Formula; Symmetry; System; observed; Theory; Remark; Result
chalcopyrite ZnGeAs₂; -; Pb_Ge center, substitution level 1/10; undoped ZnGeAs2 (chalcopyrite, I-42d): band gap = 1.15 eV (300 K); r2SCAN; -; "calculated largest energy gap near the Fermi level 0.465 eV; calculated gap between the highest occupied and lowest unoccupied levels 0.465 eV"
Sn₂Ag₃Au₄; C2/m, monoclinic; -; -; r2SCAN; -; bulk modulus K 101 GPa
Ir₂Hf₂La; I4/mmm, tetragonal; neutral Vac_Ir center, calculated in a cell of 25 atoms; -; PBEsol; -; density of states N(E) averaged over approximately E_F ± 0.4 eV 0.863 states/eV per atom
ordered W₀.₇₅Mo₀.₂₅N; Pmn2₁, orthorhombic; neutral Vac_Mo center, 32-atom supercell, referenced to the pure elements; -; HSE06; doubtful: it includes the strain energy of another functional's geometry; E_form -2.4 eV
ordered PbS₀.₅Se₀.₅; Cmmm, orthorhombic; Sn_Pb center (next to 2 S and 4 Se), x_Sn = 3.12%; -; HSE06; doubtful: the cells may differ in a second way, such as a distortion that only some of them made, so their differences needn't come from the stated change; "lattice constant a 8.614 angstrom; lattice constant b 12.12 angstrom; c-axis lattice parameter 8.593 angstrom; doped-site bond distance d_avg, averaged over the 6 nearest neighbours 3.025 angstrom; change in average atomic volume 0.223 %"
orthorhombic ZrCaO₃; -; Sr_Zr center, substitution level 1/8; -; LDA; -; "net spin magnetic moment per cell 2 μB; largest atomic spin magnetic moment 0.484 μB"
HfNbCSn; P63mc; (10-10) surface, 8.4 Å film; -; mBEEF; -; work function φ 3.8 eV
Ca₄S₃(101̄1) surface; R3̄m, rhombohedral; slab thickness = 10.2 Å; -; N12; -; density of states N(E) averaged over approximately E_F ± 0.2 eV 0.367 states/eV per atom
Li8Pb3; C2/m; Ge substituting for Pb (14-fold site), 1 in 9; -; r2SCAN+SOC; doubtful: it includes the strain energy of another functional's geometry; energy of substitution 0.3 eV
In₅Ti₂; P4/mbm, tetragonal; Nb_Ti center, substitution level 1/8; -; HSE03; -; density of states N(E) averaged over approximately E_F ± 0.4 eV 0.496 states/eV per atom
CdBa₂H₆; I4/mmm, tetragonal; neutral Vac_H center (12-fold site), 45-atom supercell, referenced to the pure elements; -; r2SCAN+rVV10; -; E_form 1.2 eV
In₈Au₅Sb₂; Cm, monoclinic; -; -; r2SCAN; -; density of states N(E) averaged over approximately E_F ± 0.4 eV 0.316 states/eV per atom
Ga₆AuCu₅Mn₆; C2/m, monoclinic; two solute atoms near each other; -; HSEsol; doubtful: it includes the strain energy of another functional's geometry; pair interaction energy E_int (negative values indicate attraction) -0.054 eV
Bi₈In₇Hf; Imm2, orthorhombic; mid pair; -; HSE12; doubtful: it includes the strain energy of another functional's geometry; pair interaction energy E_int (negative values indicate attraction) -0.157 eV
Ga₂InTe₄; I4̄, tetragonal; neutral Vac_Te center, 35-atom supercell, referenced to the pure elements; -; AM05; doubtful: it includes the strain energy of another functional's geometry; E_form -0.7 eV
Al₂VCl₈; C2/c, monoclinic; neutral Cl_V center, calculated in a cell of 44 atoms; -; rVV10; doubtful; calculated largest energy gap near the Fermi level 1.072 eV
Ru₃WSi₂; P4/mmm, tetragonal; neutral Vac_Ru center (13-fold site), calculated in a cell of 24 atoms; -; TASK; -; density of states N(E) averaged over approximately E_F ± 0.4 eV 0.363 states/eV per atom
tetragonal BiOBr; P4/nmm, tetragonal; -; band gap = 2.64 eV (matlockite, indirect); r2SCAN; -; "calculated largest energy gap near the Fermi level 2.550 eV; calculated gap between the highest occupied and lowest unoccupied levels 2.550 eV"
MnSc₂MgO₆; R3̄, rhombohedral; -; -; PBEsol; without LO-TO splitting; highest phonon wavenumber at q = 0 (without LO–TO splitting) 689 cm-1
Ba2AuO4; I4/mmm; (001) surface, 19.3 Å film; -; HSE06; -; density of states N(E) averaged over approximately E_F ± 0.2 eV 0.049 states/eV per atom
AgTlS; Pnma; -; -; r2SCAN; -; atomic volume 24 Å3/atom
RuB(100) surface; Immm, orthorhombic; slab thickness = 5.8 Å; -; r2SCAN+SOC; -; work function φ 4.6 eV
RhCu3; I4/mmm; -; -; LDA; -; "density of states N(E) averaged over approximately E_F ± 0.2 eV 0.683 states/eV per atom; average Fermi velocity 2.215 10⁵ m/s"
WPt2; Immm; Ag substituting for W, 1 in 9; -; PET-OMAD-S (machine-learned potential); -; energy of substitution 1.5 eV